Computed values

orthorhombic TiAl2 (space group Cmcm) | GGA-PBEsol | DOS near EF (about ±0.2 eV): 0.725 states/eV per atom | VRH shear modulus G: 65.15 GPa | Hill-averaged Young's modulus: 163.1 GPa | Poisson's ratio (Voigt–Reuss–Hill average): 0.252 | longitudinal wave speed cL in a polycrystal: 7.428 km s⁻¹ | transverse wave speed cT in a polycrystalline solid: 4.278 km s⁻¹
cubic LaIn3 (space group Pm-3m) | DFT-LDA | DOS near EF (about ±0.2 eV): 0.532 states/eV per atom
rocksalt LaTe | DFT-LDA | DOS near EF (about ±0.2 eV): 0.675 states/eV per atom | ⟨vF⟩: 6.521 10⁵ m/s
body-centered cubic Rb, +1.6% biaxial strain parallel to (111) | GGA-PBEsol | DOS near EF (about ±0.2 eV): 0.892 states/eV per atom | ⟨vF⟩: 7.347 10⁵ m/s | direction-averaged Drude plasma frequency: 3.773 eV | intraband plasma frequency ωp (E ∥ ab): 3.774 eV | ħω_p,c: 3.771 eV | bulk resistivity × MFP, directional mean: 25.24 10⁻¹⁶ Ω m²; vs experiment: unstrained Rb (Im-3m): plasma energy 3.65 eV (from optical plasma edge, core polarisation neglected)
fcc Au, -1.5% biaxial strain parallel to (110) | BLYP | DOS near EF (about ±0.2 eV): 0.295 states/eV per atom | ⟨vF⟩: 13.67 10⁵ m/s | direction-averaged Drude plasma frequency: 8.626 eV | bulk resistivity × MFP, directional mean: 9.123 10⁻¹⁶ Ω m² | mean in-plane normal stress in the tension-positive convention: -0.437 GPa; vs experiment: unstrained Au (Fm-3m): plasma energy 8.6 eV (Drude fit to optical data)
hexagonal Ni3Cu3Sn2 (space group P-6m2) | WC | DOS near EF (about ±0.2 eV): 0.543 states/eV per atom
tetragonal WRuN (space group P4/nmm) | TPSS | DOS near EF (about ±0.2 eV): 0.697 states/eV per atom
cubic ScAs (space group Fm-3m), fixed ScP cell | GGA-PBEsol | DOS near EF (about ±0.2 eV): 0.136 states/eV per atom | direction-averaged Drude plasma frequency: 3.552 eV | bulk resistivity × MFP, directional mean: 31.11 10⁻¹⁶ Ω m²